Relaxed structures from a DFT study of interstitial Na at the Zn core of the 30° Shockley partial in ZnTe (F-43m)

They can include metastable forms and reference structures, such as a clean host or a free molecule. Learned potentials proposed many of the starting structures, and made any amorphous part.

The defect in the perfect supercell (NaTe288Zn288, charge -1), relaxed in r2SCAN:
577
Lattice="22.469 -21.184 0 22.469 21.184 0 0 0 17.2967" pbc="T T T"
Te 22.47 -18.538 0.003
Zn 24.965 -17.657 0.004
Te 17.475 -15.001 0.004
Te 24.961 -15.01 0.004
Zn 19.972 -14.124 0.003
Zn 27.458 -14.127 0.004
Te 12.483 -11.47 0.003
Te 19.969 -11.476 0.003
Te 27.451 -11.482 0.004
Zn 14.979 -10.591 0.003
Zn 22.466 -10.596 0.002
Zn 29.953 -10.595 -0.002
Te 14.978 -7.944 0.002
Te 22.46 -7.949 0.001
Te 29.893 -7.949 0.025
Zn 9.99 -7.058 0.003
Zn 17.474 -7.063 0.001
Zn 24.957 -7.066 -0.001
Zn 32.392 -7.085 0.011
Te 9.989 -4.412 0.002
Te 17.476 -4.417 0.001
Te 24.956 -4.418 0.003
Te 39.957 -4.425 0
Zn 4.995 -3.53 0.003
Zn 12.485 -3.53 0.002
Zn 19.974 -3.537 0.001
Zn 27.454 -3.536 0.003
Zn 34.949 -3.467 0.008
Te 4.996 -0.883 0.003
Te 12.486 -0.884 0.002
Te 19.977 -0.891 0.001
Te 27.463 -0.884 0.001
Te 42.447 -0.885 0.002
Te 34.933 -0.822 0.024
Zn 7.492 0 0.003
Zn 14.983 -0.002 0.002
Zn 22.472 -0.004 0
Zn 29.959 0.009 0.004
Zn 37.447 0.005 -0.002
Te 7.492 2.645 0.003
Te 14.983 2.642 0.002
Te 22.473 2.643 0.003
Te 29.957 2.658 0.004
Te 37.448 2.66 0.004
Zn 9.99 3.53 0.004
Zn 17.484 3.518 0.004
Zn 24.968 3.529 0.001
Zn 32.454 3.541 0
Zn 39.945 3.534 0.004
Te 9.99 6.172 0.002
Te 17.486 6.157 0.011
Te 24.969 6.177 0.004
Te 32.454 6.19 0.003
Zn 12.492 7.062 0.007
Zn 19.975 7.059 0.009
Zn 27.463 7.063 0.003
Zn 34.952 7.065 0.003
Te 12.498 9.698 0.001
Te 19.979 9.704 0.012
Te 27.466 9.711 0.004
Zn 22.471 10.591 0.009
Zn 29.959 10.598 0.003
Te 22.491 13.239 0.012
Te 29.965 13.244 0.003
Zn 24.978 14.122 0.005
Te 24.972 16.771 0.003
Zn 19.971 17.644 0.006
Zn 22.469 21.18 0.004
Zn 15.029 10.511 0.077
Zn 17.567 14.101 0.076
Te 15.195 13.086 0.344
Zn 31.212 -3.536 2.142
Zn 21.217 -17.66 2.164
Te 21.217 -15.01 2.165
Te 28.714 -15.004 2.164
Zn 16.226 -14.122 2.166
Zn 23.713 -14.128 2.165
Te 16.225 -11.474 2.165
Te 23.709 -11.481 2.165
Te 31.214 -11.471 2.159
Zn 11.235 -10.588 2.164
Zn 18.721 -10.595 2.165
Zn 26.207 -10.597 2.165
Te 11.238 -7.941 2.164
Te 18.718 -7.947 2.163
Te 26.181 -7.95 2.172
Te 33.714 -7.941 2.154
Zn 13.732 -7.06 2.164
Zn 21.214 -7.067 2.161
Zn 28.671 -7.062 2.179
Te 6.247 -4.41 2.164
Te 13.732 -4.414 2.164
Te 21.217 -4.42 2.163
Te 28.704 -4.412 2.163
Te 36.199 -4.426 2.152
Zn 8.742 -3.529 2.165
Zn 16.229 -3.534 2.163
Zn 23.713 -3.535 2.163
Zn 38.694 -3.549 2.154
Te 1.255 -0.881 2.166
Te 8.741 -0.883 2.165
Te 16.231 -0.889 2.163
Te 23.717 -0.887 2.162
Te 31.202 -0.879 2.163
Te 38.694 -0.891 2.159
Zn 3.748 0.002 2.166
Zn 11.238 -0.002 2.165
Zn 18.729 -0.01 2.163
Zn 26.214 -0.002 2.159
Zn 33.689 0.035 2.178
Zn 41.188 -0.01 2.161
Te 3.749 2.649 2.165
Te 11.237 2.643 2.166
Te 18.732 2.633 2.167
Te 26.215 2.647 2.163
Te 41.191 2.643 2.164
Te 33.694 2.679 2.173
Zn 6.245 3.534 2.164
Zn 13.736 3.522 2.167
Zn 21.225 3.526 2.165
Zn 28.709 3.536 2.164
Zn 36.199 3.536 2.165
Te 13.741 6.162 2.168
Te 21.228 6.171 2.168
Te 28.711 6.184 2.165
Te 36.198 6.186 2.166
Zn 16.255 7 2.201
Zn 8.745 7.067 2.161
Zn 23.721 7.06 2.167
Zn 31.205 7.07 2.163
Te 16.274 9.623 2.23
Te 23.726 9.706 2.169
Te 31.208 9.718 2.164
Zn 11.25 10.597 2.155
Zn 18.742 10.58 2.188
Zn 26.218 10.594 2.167
Te 18.82 13.225 2.229
Te 26.229 13.242 2.168
Zn 21.287 14.118 2.202
Zn 28.719 14.127 2.165
Te 21.238 16.768 2.168
Zn 23.725 17.655 2.167
Zn 36.232 -7.085 2.256
Te 22.469 -18.539 4.326
Zn 24.965 -17.655 4.326
Te 17.472 -15.01 4.327
Te 24.966 -15.007 4.326
Zn 19.968 -14.129 4.327
Zn 27.465 -14.122 4.325
Te 12.481 -11.47 4.327
Te 19.966 -11.48 4.327
Te 27.463 -11.475 4.325
Zn 14.978 -10.592 4.327
Zn 22.463 -10.598 4.326
Zn 29.965 -10.588 4.321
Te 22.449 -7.951 4.327
Te 14.977 -7.944 4.326
Te 29.953 -7.941 4.321
Zn 9.993 -7.057 4.326
Zn 17.472 -7.064 4.325
Zn 24.941 -7.063 4.329
Zn 32.462 -7.065 4.302
Te 9.99 -4.411 4.327
Te 17.473 -4.418 4.325
Te 24.959 -4.415 4.324
Te 32.451 -4.412 4.314
Te 39.95 -4.423 4.323
Zn 5.002 -3.526 4.328
Zn 12.486 -3.531 4.327
Zn 19.97 -3.54 4.324
Zn 27.46 -3.529 4.32
Zn 34.955 -3.538 4.301
Te 4.999 -0.879 4.327
Te 12.486 -0.885 4.327
Te 19.976 -0.895 4.324
Te 27.456 -0.88 4.324
Te 34.945 -0.88 4.321
Te 42.441 -0.889 4.325
Zn 7.494 0.004 4.327
Zn 14.984 -0.008 4.327
Zn 22.471 -0.005 4.324
Zn 29.954 0 4.32
Zn 37.444 -0.009 4.321
Te 14.987 2.635 4.328
Te 22.473 2.641 4.326
Te 37.445 2.645 4.325
Te 7.495 2.651 4.327
Te 29.954 2.653 4.325
Zn 9.992 3.536 4.327
Zn 17.49 3.498 4.34
Zn 24.968 3.529 4.325
Zn 39.941 3.524 4.326
Zn 32.444 3.553 4.329
Te 9.993 6.181 4.325
Te 24.971 6.176 4.327
Te 32.449 6.198 4.328
Zn 19.988 7.048 4.338
Zn 12.494 7.063 4.325
Zn 27.463 7.066 4.326
Zn 34.95 7.066 4.327
Te 12.494 9.707 4.323
Te 19.997 9.692 4.346
Te 27.468 9.713 4.327
Zn 15 10.58 4.344
Zn 22.486 10.584 4.339
Zn 29.961 10.599 4.326
Te 29.969 13.246 4.326
Zn 17.493 14.107 4.344
Zn 24.999 14.124 4.34
Te 24.98 16.772 4.328
Zn 19.974 17.643 4.325
Zn 22.466 21.179 4.327
Te 17.503 6.135 4.358
Te 14.999 13.226 4.417
Te 22.518 13.231 4.358
Zn 21.218 -17.659 6.488
Te 21.218 -15.01 6.488
Te 28.714 -15.004 6.488
Zn 16.225 -14.125 6.488
Zn 23.715 -14.127 6.487
Te 16.223 -11.476 6.488
Te 23.713 -11.479 6.487
Te 31.211 -11.472 6.486
Zn 11.235 -10.587 6.489
Zn 18.72 -10.597 6.488
Zn 26.212 -10.595 6.485
Te 11.237 -7.94 6.49
Te 18.713 -7.949 6.488
Te 26.196 -7.947 6.481
Te 33.705 -7.943 6.465
Zn 13.732 -7.061 6.489
Zn 21.207 -7.067 6.488
Zn 28.693 -7.062 6.473
Zn 36.211 -7.069 6.54
Te 6.251 -4.409 6.49
Te 13.732 -4.415 6.489
Te 21.214 -4.42 6.486
Te 28.705 -4.412 6.479
Te 36.198 -4.416 6.465
Zn 8.744 -3.526 6.489
Zn 16.229 -3.536 6.489
Zn 23.709 -3.533 6.482
Zn 31.21 -3.535 6.481
Zn 38.697 -3.543 6.485
Te 1.252 -0.884 6.488
Te 8.743 -0.88 6.489
Te 16.231 -0.891 6.49
Te 23.714 -0.885 6.487
Te 31.201 -0.88 6.479
Te 38.694 -0.888 6.486
Zn 3.746 0.001 6.489
Zn 11.24 0.003 6.489
Zn 18.733 -0.022 6.491
Zn 26.21 0.001 6.485
Zn 33.695 0.015 6.473
Zn 41.19 -0.009 6.489
Te 3.747 2.648 6.488
Te 11.24 2.648 6.488
Te 18.741 2.618 6.496
Te 26.212 2.649 6.488
Te 41.191 2.643 6.488
Te 33.696 2.665 6.481
Zn 6.244 3.533 6.488
Zn 13.74 3.525 6.488
Zn 21.231 3.519 6.493
Zn 28.706 3.539 6.483
Zn 36.197 3.531 6.485
Te 13.742 6.168 6.486
Te 21.238 6.164 6.497
Te 28.709 6.187 6.488
Te 36.197 6.181 6.487
Zn 8.745 7.066 6.489
Zn 16.241 7.051 6.5
Zn 23.729 7.054 6.494
Zn 31.202 7.076 6.489
Te 16.244 9.693 6.508
Te 23.737 9.7 6.498
Te 31.207 9.721 6.49
Zn 11.245 10.594 6.485
Zn 18.737 10.583 6.5
Zn 26.226 10.591 6.494
Te 18.745 13.23 6.507
Te 26.246 13.239 6.496
Zn 21.235 14.116 6.5
Zn 28.732 14.129 6.492
Te 21.234 16.765 6.486
Zn 23.725 17.65 6.488
Te 22.469 -18.539 8.65
Zn 24.965 -17.656 8.65
Te 17.473 -15.006 8.649
Te 24.964 -15.008 8.649
Zn 19.97 -14.127 8.649
Zn 27.462 -14.124 8.649
Te 19.967 -11.479 8.649
Te 27.457 -11.478 8.647
Zn 22.464 -10.598 8.648
Zn 29.959 -10.592 8.648
Te 22.455 -7.95 8.646
Te 29.923 -7.945 8.635
Zn 24.949 -7.065 8.641
Zn 32.42 -7.073 8.598
Te 24.951 -4.416 8.642
Te 32.451 -4.412 8.641
Te 39.963 -4.421 8.64
Zn 27.446 -3.531 8.634
Zn 34.948 -3.496 8.599
Te 27.457 -0.881 8.643
Te 34.939 -0.85 8.634
Zn 29.952 0.015 8.633
Zn 37.446 -0.001 8.648
Te 7.493 2.648 8.65
Te 29.953 2.663 8.643
Te 37.446 2.652 8.648
Zn 9.991 3.534 8.65
Zn 17.487 3.506 8.65
Zn 32.449 3.548 8.641
Zn 39.943 3.528 8.649
Te 17.497 6.145 8.647
Te 32.451 6.195 8.647
Zn 12.496 7.053 8.647
Zn 34.95 7.066 8.649
Te 12.497 9.693 8.64
Te 22.507 13.233 8.647
Zn 24.991 14.124 8.65
Zn 19.983 17.644 8.648
Zn 22.467 21.18 8.65
Te 12.482 -11.47 8.65
Zn 14.978 -10.591 8.65
Te 14.977 -7.944 8.651
Zn 9.994 -7.057 8.654
Zn 17.472 -7.064 8.652
Te 9.991 -4.411 8.652
Te 17.475 -4.418 8.651
Zn 4.998 -3.528 8.651
Zn 12.486 -3.53 8.651
Zn 19.974 -3.54 8.652
Te 4.998 -0.881 8.65
Te 12.486 -0.884 8.65
Te 19.978 -0.895 8.656
Te 42.443 -0.887 8.651
Zn 7.493 0.003 8.65
Zn 14.984 -0.004 8.651
Zn 22.473 -0.006 8.653
Te 14.985 2.64 8.652
Te 22.475 2.64 8.657
Zn 24.97 3.527 8.654
Te 9.991 6.178 8.651
Te 24.973 6.175 8.659
Zn 19.985 7.051 8.655
Zn 27.465 7.063 8.655
Te 19.992 9.696 8.657
Te 27.47 9.71 8.658
Zn 14.992 10.598 8.663
Zn 22.482 10.585 8.655
Zn 29.962 10.598 8.655
Te 14.977 13.242 8.683
Te 29.97 13.245 8.657
Zn 17.474 14.108 8.662
Te 24.975 16.772 8.652
Te 33.648 -7.997 10.73
Te 36.227 -4.345 10.733
Zn 21.222 -17.654 10.812
Te 21.219 -15.006 10.812
Te 28.705 -15.014 10.812
Zn 16.227 -14.12 10.811
Zn 23.715 -14.126 10.811
Te 16.226 -11.472 10.812
Te 23.709 -11.48 10.81
Te 31.19 -11.492 10.813
Zn 11.236 -10.589 10.814
Zn 18.723 -10.594 10.812
Zn 26.207 -10.597 10.809
Te 26.184 -7.95 10.802
Te 11.239 -7.941 10.815
Te 18.72 -7.947 10.812
Zn 13.733 -7.06 10.814
Zn 21.217 -7.067 10.812
Zn 28.677 -7.067 10.801
Te 6.246 -4.411 10.814
Te 13.733 -4.413 10.813
Te 21.22 -4.421 10.813
Te 28.68 -4.415 10.792
Zn 8.741 -3.529 10.813
Zn 16.23 -3.533 10.813
Zn 23.717 -3.536 10.811
Zn 31.163 -3.5 10.776
Zn 38.727 -3.511 10.797
Te 1.253 -0.883 10.811
Te 8.741 -0.883 10.812
Te 16.231 -0.887 10.814
Te 23.72 -0.888 10.813
Te 31.197 -0.854 10.792
Te 38.705 -0.863 10.812
Zn 3.746 -0.002 10.812
Zn 11.237 -0.001 10.812
Zn 18.729 -0.008 10.816
Zn 26.218 -0.004 10.811
Zn 33.694 0.036 10.797
Zn 41.199 0.006 10.815
Te 3.745 2.645 10.812
Te 11.238 2.643 10.811
Te 18.731 2.636 10.818
Te 26.218 2.645 10.815
Te 33.696 2.68 10.802
Te 41.196 2.655 10.812
Zn 6.241 3.526 10.813
Zn 13.735 3.528 10.814
Zn 21.225 3.526 10.817
Zn 28.712 3.533 10.812
Zn 36.2 3.539 10.809
Te 13.736 6.169 10.815
Te 21.228 6.172 10.822
Te 28.713 6.182 10.816
Te 36.199 6.188 10.81
Zn 16.245 7.024 10.801
Zn 8.734 7.052 10.815
Zn 23.721 7.059 10.819
Zn 31.207 7.068 10.814
Te 16.256 9.653 10.79
Te 23.725 9.706 10.822
Te 31.209 9.716 10.816
Zn 11.226 10.553 10.796
Zn 18.732 10.586 10.815
Zn 26.217 10.593 10.818
Te 18.787 13.231 10.789
Te 26.226 13.241 10.818
Zn 21.261 14.119 10.801
Zn 28.717 14.126 10.816
Te 21.23 16.769 10.815
Zn 23.72 17.652 10.814
Zn 36.175 -7.046 10.867
Te 29.918 -7.944 12.949
Zn 32.442 -7.057 12.944
Te 32.372 -4.352 12.949
Zn 34.939 -3.501 12.941
Te 34.936 -0.834 12.948
Zn 15.021 10.551 12.945
Te 15.111 13.146 12.877
Zn 17.528 14.094 12.945
Te 22.47 -18.538 12.974
Zn 24.964 -17.657 12.974
Te 17.475 -14.999 12.974
Te 24.961 -15.01 12.973
Zn 19.972 -14.122 12.974
Zn 27.457 -14.127 12.973
Te 12.483 -11.47 12.976
Te 19.969 -11.475 12.974
Te 27.45 -11.481 12.971
Zn 14.98 -10.591 12.975
Zn 22.467 -10.596 12.974
Zn 29.948 -10.589 12.974
Te 14.979 -7.944 12.975
Te 22.46 -7.949 12.974
Zn 9.99 -7.058 12.976
Zn 17.475 -7.063 12.975
Zn 24.956 -7.066 12.973
Te 9.989 -4.411 12.975
Te 17.476 -4.417 12.975
Te 24.961 -4.418 12.972
Te 39.942 -4.421 12.974
Zn 4.994 -3.53 12.976
Zn 12.485 -3.529 12.975
Zn 19.974 -3.537 12.975
Zn 27.462 -3.536 12.97
Te 4.995 -0.884 12.975
Te 12.486 -0.884 12.975
Te 19.977 -0.891 12.976
Te 27.464 -0.885 12.972
Te 42.447 -0.884 12.974
Zn 7.491 -0.001 12.975
Zn 14.983 -0.001 12.975
Zn 22.474 -0.005 12.975
Zn 29.962 0.002 12.971
Zn 37.443 0.011 12.974
Te 7.492 2.644 12.974
Te 14.984 2.643 12.976
Te 22.474 2.643 12.978
Te 29.959 2.654 12.973
Te 37.448 2.663 12.972
Zn 9.99 3.529 12.974
Zn 17.482 3.523 12.979
Zn 24.97 3.528 12.976
Zn 32.454 3.542 12.974
Zn 39.945 3.536 12.973
Te 9.989 6.171 12.975
Te 17.483 6.164 12.982
Te 24.97 6.176 12.98
Te 32.454 6.191 12.975
Zn 12.487 7.077 12.975
Zn 19.973 7.061 12.981
Zn 27.464 7.063 12.977
Zn 34.952 7.066 12.975
Te 12.487 9.713 12.975
Te 19.975 9.707 12.985
Te 27.466 9.711 12.979
Zn 22.468 10.592 12.981
Zn 29.96 10.597 12.977
Te 22.483 13.239 12.982
Te 29.965 13.244 12.977
Zn 24.973 14.121 12.98
Te 24.971 16.77 12.976
Zn 19.958 17.643 12.974
Zn 22.469 21.179 12.974
Zn 34.996 -6.207 13.097
Zn 21.231 -17.643 15.137
Te 21.223 -14.998 15.137
Te 28.69 -15.029 15.137
Zn 16.227 -14.121 15.137
Zn 23.72 -14.122 15.137
Te 16.226 -11.473 15.137
Te 23.713 -11.476 15.136
Te 31.162 -11.528 15.133
Zn 11.235 -10.589 15.137
Zn 18.723 -10.594 15.137
Zn 26.211 -10.595 15.136
Zn 33.652 -10.635 15.144
Te 11.237 -7.941 15.138
Te 18.72 -7.947 15.136
Te 26.199 -7.948 15.134
Zn 13.732 -7.06 15.137
Zn 21.216 -7.066 15.136
Zn 28.702 -7.071 15.127
Te 6.246 -4.411 15.138
Te 13.733 -4.414 15.137
Te 21.22 -4.419 15.136
Te 28.692 -4.418 15.139
Zn 8.74 -3.528 15.137
Zn 16.229 -3.533 15.136
Zn 23.717 -3.535 15.135
Zn 31.18 -3.512 15.147
Zn 38.717 -3.47 15.141
Te 1.248 -0.887 15.138
Te 8.741 -0.883 15.137
Te 16.231 -0.887 15.137
Te 23.721 -0.887 15.136
Te 31.204 -0.863 15.14
Te 38.728 -0.825 15.133
Zn 3.741 -0.008 15.137
Zn 11.237 0.001 15.137
Zn 18.729 -0.008 15.137
Zn 26.219 -0.004 15.135
Zn 33.707 0.013 15.13
Zn 41.216 0.03 15.135
Te 3.738 2.638 15.137
Te 11.238 2.645 15.137
Te 18.731 2.636 15.139
Te 26.217 2.646 15.137
Te 33.701 2.666 15.135
Te 41.206 2.674 15.137
Zn 6.233 3.514 15.136
Zn 13.735 3.533 15.137
Zn 21.225 3.528 15.139
Zn 28.712 3.533 15.136
Zn 36.2 3.537 15.136
Te 13.735 6.175 15.136
Te 21.224 6.175 15.142
Te 28.712 6.182 15.138
Te 36.2 6.186 15.137
Zn 8.716 7.026 15.135
Zn 16.236 7.055 15.148
Zn 23.718 7.061 15.14
Zn 31.206 7.069 15.137
Te 23.721 9.708 15.142
Te 31.208 9.716 15.138
Zn 18.719 10.594 15.149
Zn 26.215 10.593 15.14
Te 26.226 13.24 15.14
Zn 21.227 14.116 15.148
Zn 28.717 14.126 15.138
Te 21.223 16.767 15.136
Zn 23.713 17.648 15.137
Te 33.503 -8.039 15.161
Te 36.217 -4.194 15.154
Te 16.233 9.69 15.154
Te 18.743 13.24 15.153
Na 36.309 -7.139 15.394
Te 32.456 -4.417 17.285
